{"formula": "KHBr2", "sg": "P63/mmc", "case": "(11-20) surface, 10.2 Å film", "xc": "HSE06", "E_surf [J/m²]": 0.1}
{"formula": "rhombohedral Ti2RhC (titanium rhodium carbide)", "sg": "R-3m", "xc": "r2SCAN", "unit-cell parameter a [Å]": 2.990, "length of lattice vector c [Å]": 19.64}
{"formula": "cubic Sc6ZrS8 (scandium zirconium sulfide)", "sg": "Fm-3m", "case": "neutral N in an interstitial position, simulation box of 30 atoms", "xc": "r2SCAN", "maximum displacement of a host atom from its unrelaxed position [Å]": 0.941}
{"formula": "rhombohedral PtSSe", "sg": "R-3m", "case": "sheet, 2-layer", "xc": "r2SCAN+rVV10", "CBM depth below vacuum [eV]": 5.0}
{"formula": "trigonal VCo2NiSi5 (vanadium cobalt nickel silicide)", "sg": "P3m1", "xc": "PBEsol", "electronic density of states near the Fermi level (within about 0.4 eV) [states/eV per atom]": 0.312}
{"formula": "δ-Pd2Al3", "sg": "P-3m1", "xc": "optB88-vdW", "electronic density of states near the Fermi level (within about 0.4 eV) [states/eV per atom]": 0.234}
{"formula": "hexagonal BaLaTe2 (barium lanthanum telluride)", "sg": "P63/mmc", "xc": "vdW-DF2", "electronic density of states near the Fermi level (within about 0.4 eV) [states/eV per atom]": 0.662}
{"formula": "triclinic intermetallic Fe4Rh4Ni5", "sg": "P-1", "case": "neutral Ni-on-Fe antisite, simulation box of 26 atoms", "xc": "r2SCAN", "electronic density of states near the Fermi level (within about 0.4 eV) [states/eV per atom]": 0.763, "degree of spin polarisation around EF [%]": -37.63, "total magnetic moment per cell [Bohr magnetons]": 36.55, "maximum local spin moment [Bohr magnetons]": 3.260}
{"formula": "cubic intermetallic TaVFe4", "sg": "F-43m", "case": "Ru at the Fe position, 1 in every 16 substituted", "xc": "optB88-vdW", "remark": "doubtful: it includes the strain energy of another functional's geometry", "substitutional energy [eV]": 0.3}
{"formula": "rhombohedral ordered Hg0.8Zn0.2Se0.4Te0.6", "sg": "R3m", "xc": "r2SCAN", "unit-cell parameter a [Å]": 4.467, "length of lattice vector c [Å]": 55.01, "calculated density [g cm⁻³]": 7.381, "mean nearest-neighbour (NN) spacing [Å]": 2.715, "shortest interatomic distance [Å]": 2.643}
{"formula": "cubic intermetallic Nb3Cr", "sg": "Fm-3m", "case": "(110) facet, thickness t = 4.5 Å", "xc": "PBEsol", "WF [eV]": 4.4}
{"formula": "orthorhombic Ba2Ga3Si (barium gallium silicide)", "sg": "Fmmm", "case": "neutral Ga-on-Si antisite, 24-atom cell, μi = μi(pure element)", "xc": "SevenNet-l3i5 (machine-learned potential)", "defect formation energy [eV]": 0.0}
{"formula": "HfFe5", "sg": "F-43m", "case": "Ti substituting for Hf, 1 in 4", "xc": "PBEsol+DMFT", "largest long-lived d-shell local moment in the paramagnetic state [Bohr magnetons]": 2.306, "largest instantaneous d-shell moment m_inst [Bohr magnetons]": 2.639}
{"formula": "rhombohedral CuGePS", "sg": "R3m", "case": "(11-20) facet, thickness t = 5.6 Å", "xc": "HISS", "remark": "doubtful", "calculated VBM–CBM gap [eV]": 0.5}
{"formula": "monoclinic intermetallic Pt5Al", "sg": "C2/m", "case": "(100) facet, thickness t = 11.5 Å", "xc": "SevenNet-l3i5 (machine-learned potential)", "E_surf [J/m²]": 1.4}
{"formula": "orthorhombic intermetallic Hf2NbAl", "sg": "Cmcm", "case": "neutral Nb-on-Hf antisite, simulation box of 32 atoms", "xc": "SOGGA11", "electronic density of states near the Fermi level (within about 0.4 eV) [states/eV per atom]": 0.928}